{"compound": "Be₃La₂AsP₃", "space_group": "P6̄m2", "method": "AM05", "DOS near EF (about ±0.4 eV) [states/eV per atom]": 0.215}
{"compound": "Ni₃Sn₂Sb₂", "space_group": "C2/m", "system": "(001) face, film 15.1 angstroms in thickness", "method": "vdW-DF-cx", "DOS near EF (about ±0.2 eV) [states/eV per atom]": 0.449}
{"compound": "AgPb", "space_group": "Pm3̄m", "method": "EAM (force field)", "bulk modulus B [GPa]": 67}
{"compound": "Hf₂Zr₄Ni₃Pt₃Ge₆", "space_group": "P4̄m2", "method": "PET-OMat-S (machine-learned potential)", "second-order elastic constant C44 [GPa]": 72.72, "maximum zone-centre phonon frequency ω_max of the modelled cell [cm⁻¹]": 246.4, "energy of mixing ΔE_mix (reference states: Zr₂NiPtGe₂ and Hf₂NiPtGe₂, both in space group P4̄m2) [meV/atom]": 0.207}
{"compound": "Na₂HCl", "space_group": "R3̄m", "system": "(112̄0) face, film 5.6 angstroms in thickness", "method": "DFT (PBEsol)", "EA [eV]": 1.54}
{"compound": "ordered In₀.₅Ga₀.₅Sb", "space_group": "P3m1", "method": "DFT (PBE)", "remark": "doubtful", "second-order elastic constant C44 [GPa]": 18.30, "Poisson's ratio (Hill)": 0.261, "theoretical Vickers hardness (Hv, empirical model) [GPa]": 3.387, "longitudinal sound velocity vl (polycrystalline) [km/s]": 3.604, "shear sound speed (polycrystalline) [km/s]": 2.049, "Debye temperature ΘD from the average sound velocity [K]": 210.9}
{"compound": "ordered NbAs₀.₅P₀.₅", "space_group": "Imm2", "method": "SCAN", "DOS near EF (about ±0.4 eV) [states/eV per atom]": 0.236}
{"compound": "Ta₂Nb₂CN₃", "space_group": "P3m1", "system": "neutral vacant N site (Va_{N}) (site 1 of 3), 32-site supercell", "method": "DFT (PBE)", "mean radial shift ⟨Δr⟩ of the defect's first neighbours (negative if inward) [Å]": -0.005, "displacement d_max of the most displaced host atom [Å]": 0.046}
{"compound": "In4Ga2P3As3", "space_group": "Cm", "method": "MACE-MPA-0 (machine-learned potential)", "modulus of rigidity (Hill average) [GPa]": 27.53, "aggregate Young's modulus Y (VRH) [GPa]": 71.91, "maximum zone-centre phonon frequency ω_max of the modelled cell [cm⁻¹]": 328.5, "Poisson's ratio (Hill)": 0.306, "theoretical Vickers hardness (Hv, empirical model) [GPa]": 4.157, "longitudinal sound velocity vl (polycrystalline) [km/s]": 4.498}
{"compound": "TaW₂N₃", "space_group": "R32", "system": "neutral vacant Ta site (Va_{Ta}), 24-site supercell", "method": "r2SCAN meta-GGA", "mean radial shift ⟨Δr⟩ of the defect's first neighbours (negative if inward) [Å]": 0.053, "displacement d_max of the most displaced host atom [Å]": 0.069}
{"compound": "Sn2Si3C4Ge", "space_group": "P3m1", "system": "(11-20) surface, 6.9 Å film", "method": "DFT-LDA", "remark": "doubtful: it includes the strain energy of another functional's geometry", "specific surface energy [J m⁻²]": 1.50}
{"compound": "Ge", "space_group": "P43212", "method": "DFT-LDA", "calculated band gap [eV]": 0.23}
{"compound": "ZrGe", "space_group": "Pnma", "system": "(010) face, film 7.9 angstroms in thickness", "method": "DFT (PBE)", "average nearest-neighbor distance [Å]": 2.656, "slab thickness d between the centres of the outermost atoms [Å]": 6.124, "shortest interatomic distance [Å]": 2.585}
{"compound": "C14 YOs₂", "space_group": "P6₃/mmc", "experimental value": "a = 5.307, c = 8.786 Å (MgZn2 type (C14))", "method": "r2SCAN meta-GGA", "a [Å]": 5.267, "cell parameter along the c axis [Å]": 8.931}
{"compound": "zinc-blende InN", "system": "neutral native In interstitial (Inᵢ), 32-atom host supercell, N-rich regime", "method": "PBE+D3(BJ)", "remark": "doubtful: it includes the strain energy of another functional's geometry", "E_form [eV]": 6.59}
{"compound": "CoAg", "space_group": "P6̄m2", "method": "EAM (force field)", "modulus of rigidity (Hill average) [GPa]": 45.85, "aggregate Young's modulus Y (VRH) [GPa]": 124.3, "second-order elastic constant C11 [GPa]": 226.0, "second-order elastic constant C12 [GPa]": 130.1, "second-order elastic constant C13 [GPa]": 95.93, "second-order elastic constant C33 [GPa]": 202.2}
{"compound": "chalcopyrite CuGaSe₂", "system": "(110) face, film 7.9 angstroms in thickness", "method": "PBE+D3(BJ)", "valence band maximum below the vacuum level [eV]": 5.11}
{"compound": "PdNiGe₂", "space_group": "Pmn2₁", "system": "(100) face, film 7.1 angstroms in thickness", "method": "DFT (PBE)", "DOS near EF (about ±0.4 eV) [states/eV per atom]": 0.505}
{"compound": "ordered LiTa₀.₅Nb₀.₅O₃", "space_group": "R3̄", "system": "(112̄0) face, film 7.8 angstroms in thickness", "method": "DFT (PBE)", "average nearest-neighbor distance [Å]": 1.909, "slab thickness d between the centres of the outermost atoms [Å]": 7.147, "shortest interatomic distance [Å]": 1.778}
{"compound": "SnGeSe2", "space_group": "Pmc21", "system": "sheet, 4 layers", "method": "DFT-LDA", "remark": "doubtful", "valence band maximum below the vacuum level [eV]": 4.90}
{"compound": "Sn3SSeTe", "space_group": "P3m1", "method": "r2SCAN meta-GGA", "formation enthalpy [eV atom⁻¹]": -0.35}
{"compound": "SnSi2Ge3", "space_group": "P3m1", "method": "DFT (PBEsol)", "V/N [Å³/atom]": 23.8}
{"compound": "MnInAlO₄", "space_group": "Imma", "system": "neutral vacant O site (Va_{O}) (next to 2 Al, 1 In and 1 Mn), vs. pure elements, 28 atoms/cell", "method": "DFT (PBEsol)", "remark": "not the ground state", "E_form [eV]": 4.74}
{"compound": "Sc3GaN4", "space_group": "R-3m", "system": "Ge substituting for Ga, 1 in 4", "method": "r2SCAN meta-GGA", "remark": "doubtful: it includes the strain energy of another functional's geometry", "substitution energy [eV]": 1.34}